First-principles data

Compound, Case, Theory, Remark, Result
the reaction H2* → 2 H* on Al-terminated θ-CuAl2(001) precovered with 8.2 CH3 per nm², 1.46 nm² cell, harmonic transition-state theory on r2SCAN+rVV10//rev-vdW-DF2, the same calculation in rev-vdW-DF2 missed its lab check on clean surfaces' barriers; the surface itself rearranges, "lg(k_fwd/s⁻¹) at 200 °C 0.9; lg(k_fwd/s⁻¹) at 300 °C 2.4; lg(k_fwd/s⁻¹) at 400 °C 3.5; log10 of the backward rate constant in site⁻¹ s⁻¹ at 300 °C and unit coverages 3.2; log₁₀ of the reaction probability per gas-surface collision at 300 °C, without blocking by the layer -9.3"
fully H-covered 4H-SiC(0001) with one adatom on each top Si site, "reaction Si-H* + MoOCl4 → Si-MoOCl3* + HCl, surface cell area 0.98 nm²", r2SCAN+rVV10, on the hexagonally stacked one of this polytype's two terraces, H–Cl separation at the saddle point for the bond that forms 1.52 Å; Mo–Si separation at the saddle point for the bond that forms 3.68 Å; Si–H separation at the saddle point for the bond that breaks 2.23 Å; lower bound on ν_imag of the transition state 572 1/cm
gaseous TaCl4(StBu), name: (tert-butanethiolato)tetrachlorotantalum, PBE0-D3(BJ)//ωB97X-D3(BJ), not checked against measurements, vertical ionization potential 9.48 eV; IP_ad 8.37 eV; vertical EA 2.24 eV; adiabatic electron affinity 2.46 eV; first VDE of the corresponding monoanion 2.70 eV
TaHCp adsorbed on N-terminated ε-TaN(10-11), -, rev-vdW-DF2, -, "net QTAIM charge on the adsorbate 0.46 e; work-function difference between the surface with and without the adsorbate, one adsorbate per 1.12 nm² -0.34 eV; highest harmonic wavenumber of the adsorbate 3160 1/cm"